First-principles data

## gas-phase ion-pair formation e⁻ + PH2(OEt) → PH2⁻ + OEt⁺ (rearranged) + e⁻
PBE0-D3(BJ)//ωB97X-D3(BJ) results
remark: not checked against measurements
thermodynamic energy threshold E<sub>thr</sub> at 0 K: 8.42 eV

## Cl⁻ formation from gaseous S<sub>2</sub>Cl<sub>2</sub> by electron-induced ion-pair dissociation, leaving SSCl⁺, parent molecule: disulfur dichloride
CCSD(T)//ωB97X-D3(BJ) results
remark: not checked against measurements
thermodynamic energy threshold E<sub>thr</sub> at 0 K: 7.60 eV

## F⁻ formation from gaseous CoOF by electron-induced ion-pair dissociation, leaving CoO⁺
ωB97M-V//ωB97X-D3(BJ) results
remark: not checked against measurements
thermodynamic energy threshold E<sub>thr</sub> at 0 K: 10.28 eV

## capture of a free electron by vapor-phase W(CO)<sub>4</sub>(OH<sub>2</sub>) with dissociation to W(CO)<sub>4</sub>⁻ + H<sub>2</sub>O
B2GP-PLYP-D3(BJ)//ωB97X-D3(BJ) results
remark: not checked against measurements
thermodynamic energy threshold E<sub>thr</sub> at 0 K: -0.77 eV

## capture of a free electron by vapor-phase TaCl<sub>3</sub>(NH<sub>2</sub>) with dissociation to TaCl<sub>3</sub>⁻ + NH<sub>2</sub>
B2GP-PLYP-D3(BJ)//ωB97X-D3(BJ) results
remark: not checked against measurements; a ground state's spin is unsure
thermodynamic energy threshold E<sub>thr</sub> at 0 K: 2.87 eV

## capture of a free electron by vapor-phase Sb(OH)<sub>3</sub> with dissociation to Sb(OH)<sub>2</sub>⁻ + OH
r2SCAN-D4//ωB97X-D3(BJ) results
remark: not checked against measurements
thermodynamic energy threshold E<sub>thr</sub> at 0 K: 2.79 eV

## gas-phase dissociative ionization e⁻ + GaMe(OiPr) → GaMe⁺ + OiPr + 2 e⁻
PBE0-D3(BJ)//ωB97X-D3(BJ) results
remark: not checked against measurements
thermodynamic energy threshold E<sub>thr</sub> at 0 K: 10.03 eV

## gas-phase ion-pair formation e⁻ + Ru(cod)(CO)3 → Ru(cod)(CO)2⁻ + CO⁺ + e⁻, cod: 1,5-cyclooctadiene
ωB97M-V//ωB97X-D3(BJ) results
remark: not checked against measurements
thermodynamic energy threshold E<sub>thr</sub> at 0 K: 14.54 eV

## gas-phase dissociative ionization e⁻ + MoOCl(OiPr) → MoO(OiPr) + Cl⁺ + 2 e⁻
r2SCAN-D4//ωB97X-D3(BJ) results
remark: not checked against measurements
thermodynamic energy threshold E<sub>thr</sub> at 0 K: 17.42 eV

## gas-phase dissociative ionization e⁻ + SiF4(PMe3) → SiF4⁺ + PMe3 + 2 e⁻
B2GP-PLYP-D3(BJ)//ωB97X-D3(BJ) results
remark: not checked against measurements
thermodynamic energy threshold E<sub>thr</sub> at 0 K: 15.55 eV

## gas-phase dissociative electron attachment e⁻ + Mo(EtCp)2 → Mo(EtCp) + EtCp⁻
PBE0-D3(BJ)//ωB97X-D3(BJ) results
remark: not checked against measurements
thermodynamic energy threshold E<sub>thr</sub> at 0 K: 3.78 eV

## reaction ZrH<sub>2</sub>Cl(g) + e⁻ → ZrH<sub>2</sub>⁺(g) + Cl(g) + 2e⁻
CCSD(T)//ωB97X-D3(BJ) results
remark: not checked against measurements; a structure keeps a stray imaginary mode
thermodynamic energy threshold E<sub>thr</sub> at 0 K: 12.37 eV